Hf₂Ga (I4/mcm, #140), (211) face by r²SCAN => specific surface energy 1.95 J/m^2